{"compound": "osmium trioxide (OsO₃)", "space_group": "Pm3̄m", "method": "r²SCAN", "rigidity modulus [GPa]": 130, "elastic modulus [GPa]": 333}
{"compound": "NaCaIn₄N₄", "space_group": "P2/m", "method": "r²SCAN+rVV10", "average volume per atom [A^3/atom]": 16.2}
{"compound": "ZnAlGeP3", "space_group": "Cm", "system": "temperature: 300", "method": "Boltzmann equation in PET-MAD, on a structure that the potential relaxed and DFT didn't", "MLIP-BTE fraction of phonon thermal conductivity arising from intermode tunneling at 300 K [%]": 0.19, "4ph share of the total scattering rate of heat-carrying phonons at 300 K (phonon BTE with an ML potential) [%]": 7.6, "thermal-conductivity-weighted median phonon mean free path at 300 K from the BTE with a machine-learning interatomic potential [nm]": 419.5, "lattice thermal conductivity κa at 300 K (Boltzmann transport, ML potential) [W/mK]": 29.00, "MLIP-based phonon thermal conductivity in the b direction at 300 K from Boltzmann transport theory [W/mK]": 33.88, "lattice thermal conductivity along the c axis at 300 K (BTE, MLIP) [W/mK]": 27.54}
{"compound": "Ti₂PoO₆", "space_group": "Pbcn", "system": "(311) surface", "method": "r²SCAN", "surface energy γ [J/m^2]": 0.81}
{"compound": "Ag₂SiTe₃", "space_group": "Cmc2₁", "system": "temperature: 600, bands: hse06, carriers: holes, doping: 19", "method": "strained cells' levels (r²SCAN, without spin-orbit coupling)", "deformation potential constant for holes [eV]": 2.6}
{"compound": "LuSe₂S", "space_group": "Cmcm", "method": "r²SCAN+rVV10", "average volume per atom [A^3/atom]": 21.1}
{"compound": "Na₂Cd₃SnO₆", "space_group": "P3₁12", "method": "HSE06", "calculated minimum vertical gap between the valence and conduction bands [eV]": 2.33, "ρ [g/cm³]": 6.53}
{"compound": "In₂TiSe₅", "space_group": "C2/m", "system": "(100) surface", "method": "r²SCAN", "remark": "perhaps lowered by a distortion", "surface energy γ [J/m^2]": 0.23}
{"compound": "NaCdBS₃", "space_group": "Cc", "method": "a fit to the RPA's screening (on r²SCAN's bands)", "inverse screening radius [Å⁻¹]": 1.24}
{"compound": "LiMnSe₂", "space_group": "P3̄m1", "method": "r²SCAN", "remark": "the magnetic order is undecided", "maximum atomic magnetic moment μ_max [μ_B]": 3.97, "saturation magnetization [T]": 0.61, "Fermi-level spin polarization magnitude [%]": 100, "ferromagnetic stabilization energy relative to the lowest competing magnetic order [meV per magnetic atom]": 0.0}
{"compound": "CsGe₈H", "space_group": "P2/m", "method": "HSE06 with independent particles, at long wavelengths", "long-wavelength birefringence in the independent-particle approximation with HSE06 bands": 0.270, "long-wavelength refractive index (HSE06-IPA)": 3.41}
{"compound": "TiV₂Cu", "space_group": "P4/nmm", "method": "r²SCAN", "total magnetic moment per atom [μB/atom]": 0.00}
{"compound": "PrRu₄B₄", "space_group": "P4₂/n", "system": "(110) surface", "method": "LDA", "E_vac − EF [eV]": 3.32}
{"compound": "LiInSeS", "space_group": "F4̄3m", "method": "r²SCAN+rVV10", "ρ [g/cm³]": 4.87, "formation energy with respect to competing phases [meV per atom]": 29, "E_coh [eV per atom]": 3.56}
{"compound": "TiV2N3", "space_group": "R-3m", "method": "r²SCAN", "remark": "the magnetic order is undecided", "total magnetic moment per atom [μB/atom]": 0.00}
{"compound": "Ga2SbP", "space_group": "I-42d", "method": "r²SCAN+rVV10", "average volume per atom [A^3/atom]": 23.9}
{"compound": "Mn₂TiO₆", "space_group": "C2/m", "method": "r²SCAN, with HSE06's ε∞", "maximum zone-center phonon frequency with LO-TO splitting [1/cm]": 821, "birefringence in the static limit": 3.98}
{"compound": "RuBe3", "space_group": "I4/mmm", "method": "Meep, on r²SCAN", "dense-line contrast of the mask [%]": 95.5, "reticle-induced offset in best focus between two pitches [nm]": 5.3}
{"compound": "Cs₂K₃O", "space_group": "Immm", "method": "PBEsol", "ρ [g/cm³]": 1.89, "formation energy with respect to competing phases [meV per atom]": 75, "density of states at the Fermi energy [per eV per atom]": 0.52}
{"compound": "Li₃C₁₂Te", "space_group": "P3̄m1", "method": "r²SCAN", "total magnetic moment per atom [μB/atom]": 0.00}
{"compound": "CuBS₂", "space_group": "I4̄2d", "system": "carriers: electrons", "method": "a model fitted to full electron-phonon transport (PBEsol, on bands fitted to HSE06's, with spin-orbit coupling)", "maximum n-type power factor (direction-averaged, from a model fitted to full matrix elements) [μW/(cm K²)]": 26}
{"compound": "Sr₃NdO₄", "space_group": "Pm3̄m", "method": "r²SCAN", "difference in reflectivity between polarization directions at a wavelength of 555 nm [points]": 0}
{"compound": "LaBi₂", "space_group": "C2/m", "method": "r²SCAN+rVV10", "total magnetic moment per atom [μB/atom]": 0.00}
{"compound": "Ba₂CuTeO₆", "space_group": "I4/mmm", "method": "r²SCAN+U", "maximum atomic magnetic moment μ_max [μ_B]": 0.72, "saturation magnetization [T]": 0.00, "ferromagnetic stabilization energy relative to the lowest competing magnetic order [meV per magnetic atom]": -22}